{"formula": "CuPt4", "sg": "I4/m, tetragonal", "case": "(001) in-plane biaxial strain of -1.6%", "xc": "r²SCAN", "remark": "without LO-TO splitting", "highest phonon wavenumber at q = 0 (without LO–TO splitting) [cm-1]": 189}
{"formula": "KLaSn2O6", "sg": "Imm2", "case": "on the lattice of KLaTi2O6", "xc": "HSE06", "theoretical band gap [eV]": 4.91}
{"formula": "TiSnO4", "sg": "I-4m2, tetragonal", "case": "(001) in-plane biaxial strain of +4.5%, no out-of-plane cell relaxation", "xc": "PET-OMAD-S+D3(BJ) (machine-learned potential)", "elastic strain energy [meV atom⁻¹]": 57.77, "mean in-plane normal stress in the tension-positive convention [GPa]": 14.49}
{"formula": "ordered Ge0.4Si0.6", "sg": "R3m, rhombohedral", "xc": "HSE06", "theoretical lowest direct bandgap [eV]": 1.728}
{"formula": "ordered In0.5Ga0.5Sb", "sg": "P3m1, trigonal", "xc": "PBEsol", "volume [Å^3/atom]": 31.5}
{"formula": "LiLaNCl", "sg": "R3m", "xc": "r²SCAN", "lattice thermal conductivity at room temperature, averaged over x, y and z [W/(m K)]": 3.597, "κph(300 K) perpendicular to the c axis [W/(m K)]": 4.495, "c-axis component of the lattice thermal conductivity tensor at room temperature [W/(m K)]": 1.800, "Tr(κL)/3 at room temperature with zero isotopic mass variance [W/(m K)]": 3.621}
{"formula": "ordered Zr3In0.5Al0.5", "sg": "Pm-3, cubic", "xc": "rSCAN", "volume [Å^3/atom]": 21.8}
{"formula": "ordered Ga0.5Al0.5N", "sg": "R-3m, rhombohedral", "case": "+1.5% strain applied along the [0001] axis", "xc": "r²SCAN", "elastic strain energy [meV atom⁻¹]": 3.612, "uniaxial stress (+ tensile, − compressive) [GPa]": 9.201}
{"formula": "Nb2WMo4", "sg": "R3m, rhombohedral", "xc": "PBEsol", "elastic tensor component C33 [GPa]": 379.1, "elastic tensor component C44 [GPa]": 133.8, "isotropic Poisson ratio (VRH)": 0.308, "longitudinal acoustic velocity (polycrystalline average) [km s⁻¹]": 6.047, "transverse sound velocity vt of the polycrystalline aggregate [km s⁻¹]": 3.184, "θD^el [K]": 421.4}
{"formula": "RbTlCuAuI4", "sg": "C2, monoclinic", "xc": "HSE06", "a [Å]": 12.19, "cell length b [Å]": 9.072, "unit cell dimension c [Å]": 8.465, "ρ [g/cm^3]": 5.147, "average nearest-neighbor distance ⟨dNN⟩ [Å]": 2.789, "β (conventional cell) [°]": 133.1}
{"formula": "Be3ZnSe4", "sg": "P-43m", "case": "at 12 GPa", "xc": "LDA", "volume [Å^3/atom]": 15.7}
{"formula": "Y3Ag", "sg": "P4/mmm, tetragonal", "xc": "MS-B86bl", "volume [Å^3/atom]": 29.1}
{"formula": "Mg6Ga2N", "sg": "Fm-3m, cubic", "xc": "HSE06", "remark": "without LO-TO splitting", "highest phonon wavenumber at q = 0 (without LO–TO splitting) [cm-1]": 487}
{"formula": "3R-niobium diselenide", "case": "-1.5% strain along the [11-20] axis, no transverse cell relaxation", "xc": "GFN1-xTB (tight binding)", "remark": "doubtful: it relaxed to a cell whose proportions differ from the given one's by over 8%", "lowest zone-centre optic mode frequency (negative when imaginary) [cm-1]": 98.48}
{"formula": "Zr3V3N4", "sg": "R32, rhombohedral", "xc": "PBEsol", "remark": "without LO-TO splitting", "highest phonon wavenumber at q = 0 (without LO–TO splitting) [cm-1]": 682}
{"formula": "ZnMg3SeTe3", "sg": "Pmm2, orthorhombic", "xc": "PBEsol", "volume [Å^3/atom]": 30.1}